At the DFT-HSE06 level, a nearest-neighbor B(C)–O(C) pair in diamond (carbon) (charge 0, spin 1/2, about Cs symmetry, nucleus: O with 2 C at 1.48 Å and 1 B at 1.58 Å, part of the defect, 2.1 Å from the atom with the most spin) shows a ¹⁷O principal hyperfine coupling constant (smallest in magnitude) of -152 MHz, a ¹⁷O principal hyperfine coupling constant (middle by magnitude) of -152 MHz, a ¹⁷O principal hyperfine coupling constant (largest in magnitude) of -192 MHz and a core spin-polarisation contribution to A_iso(¹⁷O) of 8.43 MHz. According to DD-r2SCAN, a nearest-neighbor W(Hf)–Hᵢ pair in ordered Hf₀.₅Zr₀.₅O₂ (Pc, no. 7) (spin-polarized, total moment 1 μB at charge state -2 and 0 μB at charge state -3, not the lowest-energy structure but a metastable one at charge state -3) (remark: such barriers missed their lab check, and real ones can be far lower) has an electron capture barrier Eb (classical, CCD, initial charge state q = -2) of 0.01 eV and a Marcus electron-capture barrier, q = -2 of 0.01 eV. At the PBEsol on r2SCAN geometries level, an added W atom in a-Ni₅₅W₄₅ (optimized from starting points in the largest free-volume pockets, avg. over sites) (remark: not checked against measurements; a learned potential made the glass) shows an E_sol vs. bulk W of 1.11 eV and a solution energy at the saddle point of the lowest-barrier hop, relative to bulk W of 3.14 eV. At the DFT-r2SCAN level, V_O near the HfO₂/Si(001) interface (0.3 Å into the amorphous HfO2 from interface 1, the upper (001) face of Si against HfO2, total charge +2, reaction: H in the O vacancy + H on a nearby anion → the vacancy + H2) (remark: one path at one site in one model; only H's modes are counted; not checked against measurements) shows a ΔE_ZPE‡ (forward, H) of -0.071 eV, a ΔE_ZPE‡ (forward, D) of -0.050 eV, a ΔZPE‡_rev (H) of -0.007 eV, a change in reverse barrier height due to zero-point energy, D case of -0.005 eV, a zero-point energy of the products minus that of the reactants, with hydrogen of -0.064 eV and a ZPE(final state) − ZPE(initial state), D isotope of -0.045 eV. According to TASK on r2SCAN+rVV10 geometries, a shorted thin-film capacitor of wurtzite-structured AlN(0001) with Ti-terminated TiN(111) as top and bottom electrodes (8 cation planes thick, rock-salt TiN strained to fit the film, abrupt single-domain model, with 1 N added for each outermost cation at its top interface) (remark: not checked against measurements; an electrode reconstructed; such voltages were far off in lab checks, mostly with the wrong sign) has a built-in potential at zero displacement field (top minus bottom electron barrier) of 1.14 V. At the r2SCAN+rVV10 level, Ti(OiPr)4 adsorbed on fluorinated rutile TiO2(110), with 5.2 terminal F and 5.2 bridging F per nm² (undissociated, 0.65 molecules/nm²) (remark: partly dissociated, with a bond stretched by over 18%; the surface is metastable, as it has a lower form; at best metastable, as a reacted form is lower in r2SCAN+rVV10) shows a net atoms-in-molecules (Bader) charge on the adsorbate of 0.41 e and an adsorbate-induced shift of the vacuum level of -1.60 eV. According to optB88-vdW//rev-vdW-DF2, H₂O adsorbed on the Rh(211) surface precovered with 2.8 × 10^14 CH₂CHCH₂/cm² (slab cell with a surface area of 1.07 nm²) (remark: the same calculation in rev-vdW-DF2 missed its lab check on clean surfaces) has an adsorption energy (negative values indicate binding) of -0.48 eV and a ΔE_ads relative to the clean surface (positive = weaker adsorption) of 0.18 eV. According to r2SCAN ΔSCF, an O atom (neighbours Zn at 2.13 Å (which has 4 O), In at 2.16 Å (6 O), In at 2.16 Å (5 O), In at 2.24 Å (6 O); 1.73 Å from the defect) at an O vacancy (charge +2; the missing O was bonded to 3 In and 1 Zn; nearest metals Zn at 2.0 Å, In at 2.4 Å, In at 2.5 Å, In at 2.6 Å and In at 3.3 Å) in amorphous indium zinc oxide with an atomic In:Zn ratio of 2:1 (remark: not checked against measurements; a learned potential made the glass; without the cell's charged background, about 0.2 eV higher per unit of positive charge) has a core-electron binding energy shift ΔCEBE of O 1s from the O mean in the defect-free film of 0.49 eV. According to optB88-vdW//rev-vdW-DF2, CH₃CH₂I* → C₂H₅* + I* on acac-precovered Mo(110) (2.3 acac/nm²) (1.75 nm² cell, acac: acetylacetonate) (remark: the same calculation in rev-vdW-DF2 missed its lab check on clean surfaces' barriers; the layer rearranges into a higher form than its reference, and a lower one may exist; the layer has a lower arrangement that the search missed) has an Ea,rev (from separately adsorbed products) of 2.53 eV. At the harmonic transition-state theory on RPBE//rev-vdW-DF2 level, SiH₂Br* → SiHBr* + H* on the Si-terminated Mo₅Si₃(110) surface shows a log10 kf(200 °C) in s⁻¹ of 5.3, a log10 kf(300 °C) in s⁻¹ of 6.8, a log10 kf(400 °C) in s⁻¹ of 7.7 and a log10 of the reverse rate coefficient in s⁻¹ per surface site at 300 °C, for unit coverages of the reacting species of 5.8. According to harmonic transition-state theory on rev-vdW-DF2, the reaction RuCp2* + O* → Ru(Cp)* + cyclo[CH(O)CHCHCHCH]* on Ru(10-15) precovered with 8.9 O per nm² (slab cell with a surface area of 1.69 nm²) (remark: this method missed its lab check on clean surfaces' barriers; the layer rearranges into a higher form than its reference, and a lower one may exist; an adsorbate's ring lies on the surface, and has nearly left its metal; the layer rearranges into a lower form than its reference; the layer has a lower arrangement that the search missed; the barrier may be far too high, as the path may not begin at the reactant's lowest pose; the search may have missed a lower arrangement of the layer; the barrier may be too low, as DFT didn't follow the whole path; a lower path may have been missed; only an estimate, as no saddle converged; may be too fast, as any rise to the separated fragments isn't counted) has a 200 °C forward rate constant per site at unit coverages, log10(k/s⁻¹) of -12.1, a 300 °C forward rate constant per site at unit coverages, log10(k/s⁻¹) of -7.6 and a 400 °C forward rate constant per site at unit coverages, log10(k/s⁻¹) of -4.5. At the DFT-r2SCAN level, a Ga atom (bonded to 4 O; 3.49 Å from the defect) at interstitial H (charge +1; as a hydroxyl; nearest metals Zn at 2.3 Å, Zn at 2.4 Å, Zn at 2.5 Å, Ga at 2.8 Å and Zn at 2.8 Å) in amorphous InGaZnO_x (In/Ga/Zn molar ratio 1/3/6) (remark: such values missed their lab check; a learned potential made the glass) shows a ⁷¹Ga NMR quadrupolar coupling parameter C_Q of 10.3 MHz and a quadrupole asymmetry parameter η of 0.88. According to LAK on r2SCAN geometries, an H atom (neighbours Ga at 1.57 Å (which has 3 O), Zn at 1.88 Å (4 O); nearest O at 2.42 and 2.62 Å) at an O vacancy with one H 3.5 Å away (charge -1; as H on metal; the missing O was bonded to 1 Ga and 3 Zn; the metals nearest to the vacant site are Zn at 1.5 Å, Ga at 1.7 Å, Zn at 2.0 Å, In at 3.3 Å and Ga at 3.5 Å) in amorphous InGaZnO_x (In/Ga/Zn molar ratio 3/2/1) (remark: such values missed their lab check, which had only other elements; a learned potential made the glass; metals trap two of the electrons, and in HSE06 such forms are almost never as stable as charge +1) has a ²H quadrupolar coupling constant (C_Q) of 0.088 MHz and a quadrupole asymmetry parameter η of 0.15. At the r2SCAN on HSE06 geometries level, a nearest-neighbor W(Hf)–Hᵢ pair in m-hafnium(IV) oxide (charge 0, spin 1/2, about C1 symmetry, nucleus: W with 1 H at 1.64 Å and 7 O at 2.01 to 2.23 Å, part of the defect and with the most spin) (remark: transition-metal guests' couplings missed their lab check; the orbital term is left out, and may be large; the isotropic part lacks core polarization; in a test radical the isotropic part was over 25% off the all-electron value) shows a ¹⁸³W anisotropic HFCC (A∥ − A_iso)/2 of -28.5 MHz. According to DFT-HSE06, a nearest-neighbor Ge(Zr)–Mg(Zr) pair in baddeleyite (zirconium(IV) oxide) (ground-state configuration in each charge state) (remark: not checked against measurements) has a hydrostatic strain-induced shift in formation energy for charge state q = -2 at ΔV/V = -1.5%, with EF at the valence band maximum of -27 meV, a hydrostatic strain-induced shift in formation energy for charge state q = -2 at ΔV/V = +1.5%, with EF at the valence band maximum of 45 meV, an E_form(ε_biax = -2%) − E_form(ε_biax = 0), (001) plane, q = -2, EF = EV of -199 meV, an E_form(ε_biax = +2%) − E_form(ε_biax = 0), (001) plane, q = -2, EF = EV of 123 meV, a ΔEf (q = -2, EF = E_VBM) at -1% strain under uniaxial stress along [100] of 62 meV and a ΔEf (q = -2, EF = E_VBM) at +1% strain under uniaxial stress along [100] of -56 meV. According to HSE06 on r2SCAN+rVV10 geometries, 2H-WS₂ (P63/mmc) substitutionally doped with hafnium to 7.7×10²⁰ cm⁻³ (4.17% of the tungsten sites) (bulk layered material, ordered neutral dopants, lattice constants fixed at pristine r2SCAN+rVV10 values, SOC neglected) (remark: not checked against measurements) has a shift with doping of the lowest-lying state of the split conduction band minimum (CBM) of -0.030 eV, a spectral weight of the lowest CBM-derived level of 23 %, a doping-induced shift of the second-lowest level of the split conduction band edge of 0.037 eV, a spectral weight of the second-lowest CBM-derived level of 35 %, a shift ΔE of the third-lowest CBM-derived level upon doping of 0.109 eV and a spectral weight of the third-lowest CBM-derived level of 38 %. At the rev-vdW-DF2 level, the reaction (CH3)3CNH2* → CH3C(CH2)(CH3)NH2* + H* on Pt(111) (remark: not checked against measurements) shows a ΔE of reaction with adsorbates at infinite separation of -0.07 eV. At the r2SCAN+rVV10 level, the Ba(Cd) defect in ordered Mg₀.₇₅Cd₀.₂₅Te (P-43m, no. 215) (alloy with ordered site occupancies) (remark: this charge state isn't settled) shows a Ba–Te nearest-neighbour bond length for charge +1 of 3.27 Å and a Ba off-site displacement, q = +1 of 0.48 Å. According to HSE06 ΔSCF, an N atom (bonded to 1 H at 1.02 Å and 3 Ga at 1.92 to 1.95 Å; 3.2 Å from the defect's centre; 1.0 Å into the GaN from the interface at the N face (000-1) of GaN) at a Si dangling bond (backed by three N) with added OH (charge 0; 1.4 Å into the amorphous Si3N4 from the interface at the N face (000-1) of GaN) in a stack of slab of GaN with Si₃N₄-covered polar faces (remark: atoms' shifts narrowly missed their lab check; one small model of the interface) has a N 1s core-level shift relative to the mean binding energy inside defect-free GaN of 0.74 eV. According to PBEsol on HSE06 geometries, a nearest-neighbor F(O)–Hᵢ pair in hexagonal germanium(IV) oxide (charge +1, spin 1/2, about C1 symmetry, nucleus: O with 2 Ge at 1.77 to 1.78 Å, 2.42 Å from the atom with the most spin) (remark: this charge is never the stable one; the sign means little, as η is near 1) has a ¹⁷O quadrupolar coupling constant CQ of 6.53 MHz. According to RPBE//rev-vdW-DF2, the reaction SiH3CH3* → SiH2CH3* + H* on Si-terminated PtSi(011) (axes b < a < c) precovered with 3.8 CH2CHCH2 per nm² (1.58 nm² cell) (remark: the reactant is unbound in this method, so this means little) has an activation energy from the adsorbed reactant of 1.39 eV. According to HSE06 at r2SCAN's lattice, a nearest-neighbor N(C)–Hᵢ pair in 3C-carborundum (F-43m, no. 216) (3C polytype, charge 0, C2v symmetry, local vibrational mode: the highest of 4) has a harmonic frequency of 1658 1/cm. According to r2SCAN+rVV10, a Si atom (in SiH2; bonded to 2 H, and to 2 Si and 2 Ti of the surface) of reacted SiH3Cl (split into SiH3 (on Si and Ti) and Cl (on Ti)) on clean (001) face of TiSi₂ in the C54 structure (surface coverage 0.64 nm⁻²) (remark: the thin slab distorts; the surface is metastable, as it has a lower form; other products may be lower) has a min. Si-H bond distance of 1.48 Å, a longest Si-H bond distance of 1.72 Å, a bond length from adsorbate Si to surface Si of 2.33 Å, an adsorbate–substrate bond distance d(Si–Ti) of 2.88 Å and a z − z(top heavy atom of the adsorbate-free surface) of 1.6 Å. According to r2SCAN+rVV10//rev-vdW-DF2, dissociation of adsorbed NiCl₂ into NiCl* and Cl* on the Al/Ni-terminated (110) surface of NiAl at a Cl precoverage of 7.5 nm⁻² (slab cell with a surface area of 0.94 nm²) (remark: the same calculation in rev-vdW-DF2 missed its lab check on clean surfaces' barriers; an adsorbed state may be short-lived; the saddle has no imaginary mode on a rigid slab; the layer rearranges into a higher form than its reference, and a lower one may exist) has an activation energy from the adsorbed reactant of 0.44 eV. At the RPBE//rev-vdW-DF2 level, SiH2 adsorbed on Ir(100) (remark: the same calculation in rev-vdW-DF2 missed its lab check) shows a formation energy referenced to gas-phase SiH₄ and H₂ of -1.44 eV. At the r2SCAN+rVV10 level, the etch step (*Si)SiH3 → *SiH + SiH2(g) (SiH2 leaving; once the site has reacted with 2 H2) on Si(110) with a monolayer of H (one on each outermost Si atom) (A_cell = 1.25 nm²) (remark: this method missed its lab check on desorption; may include the relief of strain in an etched pit) shows a ΔEr (final state: separated products) of 2.13 eV. At the PBEsol on HSE06 geometries level, a nearest-neighbor La(Al)–Oᵢ pair in alpha-aluminum(III) oxide (charge +2, spin 1, about C1 symmetry, nucleus: O with 1 O at 1.32 Å, 1 Al at 1.79 Å and 1 La at 2.52 Å, part of the defect, 3.96 Å from the atom with the most spin) shows a Fermi contact hyperfine coupling a_iso of ¹⁷O of -10.6 MHz, an axial component of the ¹⁷O hyperfine tensor, (A∥ − A_iso)/2 of -36.7 MHz, a ¹⁷O quadrupolar coupling constant CQ of 12.8 MHz and a Voronoi atomic spin population ρ of 0.414 electrons. According to DFT-r2SCAN, the Sᵢ defect in vanadium disilicide (P6₂22, no. 180) (most favorable position, S surrounded by 4 Si and 4 V atoms) (remark: rough, from a coarse k-mesh) has a relaxation volume of 18.2 Å^3. According to ωB97M-V/SMD//B3LYP-D4, cleavage of B-O in B(OH)F-OSi(OH)₃ (cluster model for borosilicate glass) by HF alongside H₃PO₄, in water (explicit solvation by 3 extra waters, 1 molar etchant in preassociated form, associative channel) (remark: this method missed its lab check) has a relative Gibbs energy of the pre-reactive complex (25 °C, separated reactants as zero) of 18.0 kJ/mol, a first transition-state free energy with respect to infinitely separated reactants (boron–fluorine bond formation and hydrogen transfer, 25 °C) of 33.6 kJ/mol, a G_rel of the 1st intermediate (adduct, T = 25 °C, referenced to separated reactants) of -6.4 kJ/mol, a relative Gibbs energy of TS2 (2 H transfers, 25 °C, separated reactants = 0) of 10.7 kJ/mol, a second-intermediate free energy referenced to the free reactants (adduct, 25 °C) of -20.1 kJ/mol and a G(product complex) − G(separated reactants) at 25 °C of -15.7 kJ/mol. According to rev-vdW-DF2//r2SCAN+rVV10, the reaction H* + H* → H2(g) (recombinative desorption) at two top atoms that face each other across a trough (In-H and As-H) on otherwise uncovered (110) surface of InAs (in-plane supercell area 1.57 nm²) (remark: r2SCAN+rVV10 missed its lab check on barriers) has a forward reaction barrier, Ea,fwd of 0.50 eV and an energy barrier of the reverse surface reaction, from adsorbed products of 1.06 eV. At the DFT-PBEsol level, zinc cluster (n = 5) on a bare GaAs(110) substrate (adsorbed without reacting with the surface) (remark: the same calculation in r2SCAN+rVV10 missed its lab check; the flat form isn't level) shows an E(heaped or upright) − E(flat-lying) of 0.08 eV. At the ωB97X-D3(BJ) level, the gas-phase complex formed between ScCl₃ and CH₃C(O)OH before protolysis releases HCl and leaves Sc(CH₃C(O)O)Cl₂ (spin singlet) shows a scandium–chlorine distance for the bond that the reaction cleaves of 2.36 Å, a Sc-Cl Mayer bond order (bond broken by the reaction) of 0.83, a hydrogen–oxygen distance for the bond that the reaction cleaves of 1.00 Å, a H-O Mayer bond order (bond broken by the reaction) of 0.86, a Sc–O distance (bond formed in the reaction) of 2.09 Å and a Mayer bond order for the scandium–oxygen bond established in the course of the reaction of 0.39.